Computed values

Compound & Space group & Case & lab value & Functional & Remark & Result \\
\hline
CsKAg2Te2 & P-3m1 & - & - & HSE06 hybrid DFT & - & formation enthalpy -0.78 eV per atom \\
W5Cr & P4/mmm & in the V5Cr lattice & - & DFT (PBEsol) & - & density of states within about 0.2 eV of the Fermi energy 0.518 states/eV per atom \\
W2AlNi & Pmm2 & - & - & HSE06 hybrid DFT & - & calculated band gap Eg 0.00 eV \\
SiS2 & Ibam & at 6 GPa & - & DD-RSH-CAM & - & calculated band gap Eg 3.85 eV \\
LuSbO4 & C2/m & - & - & r²SCANh+SOC & - & calculated Eg (direct) 4.489 eV \\
Zr3Mo & Imma & - & - & r²SCAN+D3(BJ)-ATM+SOC & - & cell volume per atom 20.6 Å³ per atom \\
Sc3Pd2Au & P4/mmm & - & - & r2SCAN meta-GGA & - & volumetric mass density 8.199 g/cm3; mean nearest-neighbour (NN) spacing 2.870 angstrom; cell parameter a 3.328 angstrom; cell parameter along the c axis 9.959 angstrom; mean Au-site bond distance (CN = 8) 2.921 angstrom \\
In5P3As2 & C2 & - & - & SCAN+rVV10 & - & cell volume per atom 26.4 Å³ per atom \\
Sc3AlN4 & Cmmm & - & - & HSE06 hybrid DFT & - & calculated band gap Eg 1.32 eV \\
ZnMoN2 & P63/mmc & - & - & r2SCAN meta-GGA & without LO-TO splitting & top zone-centre optical mode 739 cm⁻¹ \\
Zr3N2 & R3m & - & - & PET-MAD-S 1.6 (machine-learned potential) & - & wavenumber of the lowest-lying optical phonon at the Brillouin zone centre (negative if imaginary) 85.99 cm⁻¹ \\
Mo2Co3Pt & P-6m2 & - & - & DFT (PBEsol) & - & density of states within about 0.2 eV of the Fermi energy 1.039 states/eV per atom; spin polarization ratio near the Fermi energy -7.89 %; isotropic shear modulus μ (Hill approximation) 91.10 GPa; polycrystalline Young's modulus (Hill) 244.1 GPa; elastic modulus C11 373.2 GPa; elastic modulus C12 234.6 GPa \\
Zn6S5Se & Pmm2 & - & - & HSE06 hybrid DFT & - & formation enthalpy -0.93 eV per atom \\
gupeiite (Fe3Si) & - & uniaxially strained by -1.2% along [110] & unstrained Fe3Si (Fm-3m): band gap 0 eV (metallic, no gap) & HSE06 hybrid DFT & - & calculated band gap Eg 0.00 eV \\
Sn4Ge7Si & P3m1 & biaxial ε∥ = -3%, (0001) plane & - & MACE-MPA-0 (machine-learned potential) & - & cell volume per atom 25.8 Å³ per atom \\
Cd2Sn2S3Se & Cm & - & - & N12 & - & calculated Eg (direct) 1.509 eV \\
Be3HgTe4 & P-43m & biaxial ε∥ = -1.5%, (110) plane & - & B3PW91 & - & calculated band gap Eg 2.05 eV \\
LiAgZnSiSe4 & I-4 & - & - & HISS+SOC & without LO-TO splitting & top zone-centre optical mode 449 cm⁻¹ \\
B4N3P & Pm & - & - & r2SCAN meta-GGA & - & volumetric mass density 3.294 g/cm3; mean nearest-neighbour (NN) spacing 1.627 angstrom; cell parameter a 4.540 angstrom; b 2.713 angstrom; cell parameter along the c axis 4.757 angstrom; conventional-cell β 90.14 deg \\
ThCdNAs & R-3m & uniaxially strained by -1.5% along [11-20] & - & HSE06 hybrid DFT & - & calculated band gap Eg 0.95 eV \\
Ba2Pd3Ga & Pmm2 & in the Ba2Au3Ga lattice & - & DFT (PBEsol) & - & density of states within about 0.2 eV of the Fermi energy 0.457 states/eV per atom \\
Ti3SnO8 & C222 & - & - & rigid-ion Morse (force field) & - & cell volume per atom 11.9 Å³ per atom \\
BaO & P63/mmc & - & BaO (rock salt, Fm-3m): Poisson's ratio 0.287 (296 K, adiabatic, Hill average of single-crystal constants, ultrasonic pulse) & r2SCAN meta-GGA & - & elastic modulus C33 111.8 GPa; elastic modulus C44 27.12 GPa; Poisson's ratio νH in the Hill approximation 0.391 \\
Ga3N2As & P3m1 & biaxial ε∥ = -1%, (10-10) plane & - & DFT (PBEsol) & - & cell volume per atom 14.4 Å³ per atom \\